{"compound": "tetragonal ZrO₂ in P42/nmc with Ge on 12.5% of cation sites, dopants filling adjacent cation planes in sequence, normal to b of the polar phase", "system": "variable-cell relaxation to zero stress, Zr₂₈Ge₄O₆₄ supercell", "method": "r²SCAN+rVV10", "effective coordination number of Ge": 4.0, "mean bond distance of Ge to its bonded neighbours [Å]": 1.783, "effective coordination number of Zr": 6.9, "mean bond distance of Zr to its bonded neighbours [Å]": 2.161, "effective coordination number of O": 2.9, "mean bond distance of O to its bonded neighbours [Å]": 2.071}
{"compound": "ZrO₂ in the antipolar Pbca structure with a cation-site Ge doping level of 6.25%", "system": "-1% biaxial strain relative to the polar phase's (111) plane, lowest-energy orientation for this phase, one Zr₃₀Ge₂O₆₄ SQS cell", "method": "r²SCAN+rVV10", "effective coordination number of Ge": 5.8, "mean bond distance of Ge to its bonded neighbours [Å]": 1.945, "effective coordination number of Zr": 6.8, "mean bond distance of Zr to its bonded neighbours [Å]": 2.144, "effective coordination number of O": 3.3, "mean bond distance of O to its bonded neighbours [Å]": 2.125}